Calculated properties

Crystal  Space group  System  Functional  Remark  Result
gas-phase fragmentation pathway [PdH]⁺ → [H]⁺ + Pd  -  -  ωB97M-V//ωB97X-D3(BJ)  not checked against measurements  dissociation energy at 0 K 7.05 eV
pristine copper (111) substrate  -  Cl atom (bonded to 3 Cu of the surface; one of 2 alike) of reacted InCl3 (split into ClIn (on Cu) and 2 × Cl (on Cu)), adsorbate coverage of 1.14 per nm²  PBEsol ΔSCF on r2SCAN+rVV10 geometries  its lab check passed, but had no case like this; other products may be lower  core-level Cl 2p3/2 binding energy (from the Fermi level, calibrated to one measured line) 198.34 eV
amorphous SiO2 with 4.1 OH per nm²  -  reaction [C4H12NSi]* + Mo(CO)6 → [C4H12NSi]Mo(CO)5* + CO at a full inhibitor layer of bis(dimethylamino)dimethylsilane (bound by SiMe2(NMe2)2 + H* → SiC4H12N* + C2H7N; 2.1 per nm²), 1.45 nm² cell  HSE06-D3(BJ)//r2SCAN+rVV10  not checked against measurements; one patch of a glass that a learned potential made; the slab has a lower form  transition-state energy (relative to the separated reactants) 1.10 eV; activation barrier (from the adsorbed state) 1.69 eV; reaction energy (from the separated reactants to the adsorbed products) 0.33 eV; reaction energy (from the separated reactants to the separated products) 0.34 eV
GaAs  F-43m  substitutional Ca on the Ga site at the (111) extrinsic stacking fault, charge state -1, relative to its bulk site on the lower-energy side of the polar fault  r2SCAN (VASP)  not checked against measurements; uncertain by about 0.005 eV from the potential step across the fault  site energy (1.2 Å from the fault's middle towards the anion face, in cubic stacking) -0.110 eV; site energy (2.0 Å from the fault's middle towards the cation face, in hexagonal stacking) -0.069 eV; site energy (4.5 Å from the fault's middle towards the anion face, in hexagonal stacking) -0.073 eV; site energy (5.3 Å from the fault's middle towards the cation face, in cubic stacking) -0.114 eV; site energy (8.6 Å from the fault's middle towards the cation face, in cubic stacking) 0.002 eV
gaseous Rh(acac)(C2H4)2⁺  -  doublet, cation of: (acetylacetonato)bis(ethylene)rhodium  ωB97X-D3(BJ)  -  Rh-O distance (center to ligand) 1.980 Å; Rh-C distance (center to ligand) 2.228 Å; C2H4-Rh-C2H4 angle 98 degrees; smallest C2H4-Rh-O angle 85 degrees; largest C2H4-Rh-O angle 178 degrees; O-Rh-O angle 93 degrees
sapphire (Al2O3)  -  platinum interstitial, charge 0, atom: Pt with 3 O at 1.91 to 2.37 Å and 4 Al at 2.20 to 2.43 Å, part of the defect  PBEsol ΔSCF on r2SCAN geometries  such values missed their lab check, which had only other elements  core-level Pt 4f binding-energy shift (relative to Pt on Al's site at charge +1) -4.25 eV
polar orthorhombic (Pca21) HfO2 with La on 6.25% of the cation sites, Gd on 6.25% of the cation sites and compensating vacancies on 3.12% of the O sites  -  stress-free, one quasi-random Hf28La2Gd2O62 cell, uniform polarization reversal with oxygen crossing the cation planes, through Pbcm  r2SCAN+rVV10  not checked against measurements  switching barrier 162.7 meV per formula unit; energy of the reversed state relative to the start, with the dopants left in place -0.7 meV per formula unit; spontaneous polarization (half the charge switched along c) 71.2 μC/cm²
NO* on Ru(10-11)  -  -  detailed balance with unit sticking on rev-vdW-DF2  this method missed its lab check on binding energies  log10 of the desorption rate constant in s⁻¹ (200 °C) -14.9; log10 of the desorption rate constant in s⁻¹ (300 °C) -9.3; log10 of the desorption rate constant in s⁻¹ (400 °C) -5.4
unsupported (110) nanosheet comprising 8 cationic layers of t-HfO2 (P42/nmc)  -  orientation given for a 3.6 × 3.6 × 5.2 Å bulk cell, top and bottom each with 2 × (O exchanged for 2 F) per 26 Å²  r2SCAN+rVV10  not checked against measurements; it may have no barrier to the lower form; only metastable  change from the bulk in the spacing between cation layers 1 and 2 (counted from the face with the higher vacuum level) 6.7 %; change from the bulk in the spacing between cation layers 2 and 3 (counted from the face with the higher vacuum level) -6.4 %; change from the bulk in the spacing between cation layers 3 and 4 (counted from the face with the higher vacuum level) 6.3 %; change from the bulk in the spacing between cation layers 4 and 5 (counted from the face with the higher vacuum level) -2.4 %; change from the bulk in the spacing between cation layers 5 and 6 (counted from the face with the higher vacuum level) 0.5 %; change from the bulk in the spacing between cation layers 6 and 7 (counted from the face with the higher vacuum level) -1.9 %
HfO2 with the monoclinic P21/c structure, Sc acceptors on 6.25% of the cation sublattice, O-site vacancies (1.56%) providing charge compensation  -  epitaxially strained to the (001) plane of the polar phase at -1% biaxial strain, in its own lowest-energy orientation, single Hf30Sc2O63 SQS  PBEsol  not checked against measurements  shortest edge of the pseudocubic cell 4.967 Å; middle edge of the pseudocubic cell 5.169 Å; longest edge of the pseudocubic cell 5.302 Å
dangling bond of O3≡Si• type near the SiO2/Si0.75Ge0.25(001) interface (Si0.75Ge0.25 strained to Si)  -  3.6 Å into the amorphous SiO2 from interface 2, total charge 0, reaction: Si-Cl + H2O → Si-OH + HCl  HSE06  one path at one site in one model; not checked against measurements  reverse barrier 1.34 eV
the gas-phase dissociative electron attachment e⁻ + GeH3Me → GeH2Me⁻ + H  -  -  B2GP-PLYP-D3(BJ)//ωB97X-D3(BJ)  not checked against measurements  thermochemical threshold energy at 0 K 2.21 eV
Co  P63/mmc  interstitial N, ferromagnetic, under 1 bar of N2, if no compound forms  r2SCAN on rescaled RPBE geometries  the same calculation in RPBE missed its lab check on heats of solution; this functional tends to overestimate metals' moments  log10 of the solubility in N atoms per host atom (100 °C) -14.5; log10 of the solubility in N atoms per host atom (400 °C) -10.0; log10 of the solubility in N atoms per host atom (800 °C) -7.9
Mn substituting for Cu at the (211) twin boundary in θ-CuAl2  -  segregant areal density 2.71 nm^-2  r2SCAN + Landauer transport  this method missed its lab check on pure metals' clean boundaries; may include another fault beside the boundary; what a magnetic solute adds depends strongly on the functional; the functionals differ on the solute's moment; may not be converged  specific resistance of one spin channel alone (spin up) 2.08 fΩ m²; specific resistance of one spin channel alone (spin down) 2.27 fΩ m²
dissociation of adsorbed Rh(CH2CHCH2)(CO)2 into adsorbed Rh(CH2CHCH)(CO)2 and H on Rh(111)  -  -  harmonic transition-state theory on r2SCAN+rVV10//rev-vdW-DF2  the same calculation in rev-vdW-DF2 missed its lab check on barriers; the slab's lower magnetic state isn't used  log10 of the forward rate constant in s⁻¹ (200 °C) 8.0; log10 of the forward rate constant in s⁻¹ (300 °C) 8.7; log10 of the forward rate constant in s⁻¹ (400 °C) 9.3; log10 of the backward rate constant in s⁻¹ (300 °C, per site at unit coverages) 5.3; log10 of the reaction probability per collision from the gas (300 °C) 0.0
interstitial Cl in amorphous InGaZnO4 of low density (5.24 g/cm³)  -  mean over sites, Fermi level at the conduction band minimum, against ½Cl2  HSE06 (relaxed in HSE06)  a learned potential made the glass; not checked against measurements  formation energy (charge -1) -1.41 eV